RPBE on rescaled r²SCAN geometries predicts that a suspended 0.49 nm diameter [2-1-10]-oriented nanowire of Pt2Al3 (space group No. 164) (5 atoms/cell, cell formula Al3Pt2, 300 K, I ∥ wire axis) (remark: not checked against measurements; partly reconstructed from the ideal cut) has a conductance in the ballistic limit of 3.00 G₀, a G_ballistic/A of 1.20 ×10¹⁵ S/m², a bulk-normalized ballistic conductance per area of 2.53 and a conductivity relative to bulk at the same constant relaxation time of 2.71. PBEsol on rescaled r²SCAN geometries predicts that a suspended 0.81 nm diameter [100]-oriented nanowire of Ni2Si (space group No. 62) (24 atoms/cell, cell formula Ni16Si8, 300 K, I ∥ wire axis) (remark: not checked against measurements; partly reconstructed from the ideal cut; very sensitive to the Fermi level) has a conductance in the ballistic limit of 2.46 G₀, a G_ballistic/A of 0.369 ×10¹⁵ S/m², a bulk-normalized ballistic conductance per area of 0.538 and a conductivity relative to bulk at the same constant relaxation time of 0.302. RPBE on rescaled r²SCAN geometries gives a suspended 2.05 nm diameter [0001]-oriented nanowire of MoP (space group No. 187) (73 atoms/cell, cell formula Mo37P36, 300 K, I ∥ wire axis) (remark: not checked against measurements; functionals differ widely on its moments; its moments gain little, and may vanish with more k-points) a conductance in the ballistic limit of 17.7 G₀, a G_ballistic/A of 0.410 ×10¹⁵ S/m², a bulk-normalized ballistic conductance per area of 0.556 and a conductivity relative to bulk at the same constant relaxation time of 0.261. RPBE on rescaled r²SCAN geometries predicts that a suspended 0.83 nm diameter [100]-oriented nanowire of ZrSi2 (space group No. 63) (12 atoms/cell, cell formula Zr4Si8, 300 K, I ∥ wire axis) (remark: not checked against measurements; partly reconstructed from the ideal cut) has a conductance in the ballistic limit of 2.04 G₀, a G_ballistic/A of 0.287 ×10¹⁵ S/m², a bulk-normalized ballistic conductance per area of 0.841 and a conductivity relative to bulk at the same constant relaxation time of 0.447. PBEsol + non-self-consistent spin-orbit coupling on rescaled r²SCAN geometries gives a free-standing 1.15 nm diameter [100] nanowire of Al3Zr (space group I4/mmm) (D023 structure, 24 atoms per repeat, as Al18Zr6, 300 K, current along the wire) (remark: not checked against measurements; functionals differ widely on its moments) a conductance in the ballistic limit of 4.20 G₀, a G_ballistic/A of 0.317 ×10¹⁵ S/m², a bulk-normalized ballistic conductance per area of 0.718 and a conductivity relative to bulk at the same constant relaxation time of 0.233. RPBE on rescaled r²SCAN geometries predicts that a suspended 0.94 nm diameter [001]-oriented nanowire of Al3Hf (space group No. 139) (D022, Al27Hf9 per repeat unit (36 atoms), T = 300 K, conduction along the nanowire axis) (remark: not checked against measurements; partly reconstructed from the ideal cut; a lower structure may have been missed) has a conductance in the ballistic limit of 1.92 G₀, a G_ballistic/A of 0.210 ×10¹⁵ S/m², a bulk-normalized ballistic conductance per area of 0.453 and a conductivity relative to bulk at the same constant relaxation time of 0.113. r2SCAN gives a free-standing 1.04 nm diameter [110] nanowire of TaC (space group Fm-3m) (24 atoms per repeat, as Ta12C12, 300 K, current along the wire) (remark: not checked against measurements; another spin state competes) a conductance in the ballistic limit of 4.86 G₀, a G_ballistic/A of 0.445 ×10¹⁵ S/m², a bulk-normalized ballistic conductance per area of 0.415 and a conductivity relative to bulk at the same constant relaxation time of 0.184. RPBE on rescaled r²SCAN geometries gives a suspended 1.08 nm diameter [2-1-10]-oriented nanowire of Ta2N (space group No. 164) (21 atoms/cell, cell formula Ta14N7, 300 K, I ∥ wire axis) (remark: not checked against measurements) a conductance in the ballistic limit of 4.40 G₀, a G_ballistic/A of 0.367 ×10¹⁵ S/m², a bulk-normalized ballistic conductance per area of 0.540, a conductivity relative to bulk at the same constant relaxation time of 0.244 and a majority-spin fraction of the ballistic conductance of 48 %. RPBE on rescaled r²SCAN geometries predicts that a free-standing 0.64 nm diameter [110] nanowire of Mo3Si (space group Pm-3n) (15 atoms per repeat, as Mo11Si4, 300 K, current along the wire) (remark: not checked against measurements; functionals differ widely on its moments; its moments gain little, and may vanish with more k-points) has a conductance in the ballistic limit of 1.62 G₀, a G_ballistic/A of 0.390 ×10¹⁵ S/m², a bulk-normalized ballistic conductance per area of 0.511 and a conductivity relative to bulk at the same constant relaxation time of 0.125. RPBE on rescaled r²SCAN geometries predicts that a suspended 0.47 nm diameter [100]-oriented nanowire of ScAl (space group No. 221) (3 atoms/cell, cell formula Al2Sc, 300 K, I ∥ wire axis) (remark: not checked against measurements; the relaxation wasn't fully converged) has a ballistic Landauer conductance at μ − EF = -0.2 eV of 2.21 G₀, a ballistic Landauer conductance at μ − EF = -0.1 eV of 2.78 G₀, a ballistic Landauer conductance at μ − EF = +0.1 eV of 2.51 G₀ and a ballistic Landauer conductance at μ − EF = +0.2 eV of 2.84 G₀. RPBE on rescaled r²SCAN geometries gives a suspended 0.48 nm diameter [110]-oriented nanowire of Mo2N (space group No. 141) (9 atoms/cell, cell formula Mo6N3, 300 K, I ∥ wire axis) (remark: not checked against measurements; partly reconstructed from the ideal cut; functionals differ widely on its moments) a ballistic Landauer conductance at μ − EF = -0.2 eV of 1.62 G₀, a ballistic Landauer conductance at μ − EF = -0.1 eV of 1.30 G₀, a ballistic Landauer conductance at μ − EF = +0.1 eV of 0.754 G₀ and a ballistic Landauer conductance at μ − EF = +0.2 eV of 0.194 G₀. RPBE on rescaled r²SCAN geometries predicts that a suspended 0.44 nm diameter [0001]-oriented nanowire of Pd2Al3 (space group No. 164) (5 atoms/cell, cell formula Al3Pd2, 300 K, I ∥ wire axis) (remark: not checked against measurements) has a ballistic Landauer conductance at μ − EF = -0.2 eV of 1.92 G₀, a ballistic Landauer conductance at μ − EF = -0.1 eV of 1.25 G₀, a ballistic Landauer conductance at μ − EF = +0.1 eV of 1.92 G₀ and a ballistic Landauer conductance at μ − EF = +0.2 eV of 1.84 G₀. PBEsol on rescaled r²SCAN geometries predicts that a suspended 1.69 nm diameter [100]-oriented nanowire of RhSi (space group No. 198) (82 atoms/cell, cell formula Rh41Si41, 300 K, I ∥ wire axis) (remark: not checked against measurements; partly reconstructed from the ideal cut) has a ballistic Landauer conductance at μ − EF = -0.2 eV of 3.89 G₀, a ballistic Landauer conductance at μ − EF = -0.1 eV of 3.07 G₀, a ballistic Landauer conductance at μ − EF = +0.1 eV of 2.98 G₀ and a ballistic Landauer conductance at μ − EF = +0.2 eV of 3.15 G₀. PBEsol on rescaled r²SCAN geometries gives a free-standing 0.97 nm diameter [2-1-10] nanowire of VSi2 (space group P6222) (27 atoms per repeat, as V9Si18, 300 K, current along the wire) (remark: not checked against measurements; partly reconstructed from the ideal cut) a ballistic Landauer conductance at μ − EF = -0.2 eV of 4.40 G₀, a ballistic Landauer conductance at μ − EF = -0.1 eV of 4.84 G₀, a ballistic Landauer conductance at μ − EF = +0.1 eV of 3.57 G₀ and a ballistic Landauer conductance at μ − EF = +0.2 eV of 2.93 G₀. r2SCAN predicts that a suspended 0.56 nm diameter [100]-oriented nanowire of Mo3Al (space group No. 223) (8 atoms/cell, cell formula Al2Mo6, 300 K, I ∥ wire axis) (remark: not checked against measurements; another spin state competes) has a ballistic Landauer conductance at μ − EF = -0.2 eV of 4.71 G₀, a ballistic Landauer conductance at μ − EF = -0.1 eV of 4.90 G₀, a ballistic Landauer conductance at μ − EF = +0.1 eV of 4.35 G₀ and a ballistic Landauer conductance at μ − EF = +0.2 eV of 5.58 G₀. r2SCAN predicts that a suspended 1.84 nm diameter [110]-oriented nanowire of TiN (space group No. 225) (84 atoms/cell, cell formula Ti42N42, 300 K, I ∥ wire axis) (remark: not checked against measurements; magnetic here, unlike the bulk, perhaps spuriously; the k-mesh may miscount a channel) has a conductance in the ballistic limit of 12.6 G₀, a G_ballistic/A of 0.366 ×10¹⁵ S/m², a bulk-normalized ballistic conductance per area of 0.292, a conductivity relative to bulk at the same constant relaxation time of 0.116 and a majority-spin fraction of the ballistic conductance of 51 %. PBEsol on rescaled r²SCAN geometries gives a suspended 0.47 nm diameter [100]-oriented nanowire of Ru2Al3 (space group No. 139) (4 atoms/cell, cell formula Al2Ru2, 300 K, I ∥ wire axis) (remark: not checked against measurements; functionals differ widely on its moments) a conductance in the ballistic limit of 3.49 G₀, a G_ballistic/A of 1.54 ×10¹⁵ S/m², a bulk-normalized ballistic conductance per area of 3.13, a conductivity relative to bulk at the same constant relaxation time of 2.95 and a majority-spin fraction of the ballistic conductance of 43 %. PBEsol on rescaled r²SCAN geometries gives a suspended 0.94 nm diameter [110]-oriented nanowire of Al3Ti (space group No. 139) (D022, Al18Ti6 per repeat unit (24 atoms), T = 300 K, conduction along the nanowire axis) (remark: not checked against measurements) a conductance in the ballistic limit of 3.59 G₀, a G_ballistic/A of 0.402 ×10¹⁵ S/m², a bulk-normalized ballistic conductance per area of 0.821, a conductivity relative to bulk at the same constant relaxation time of 0.403 and a majority-spin fraction of the ballistic conductance of 47 %.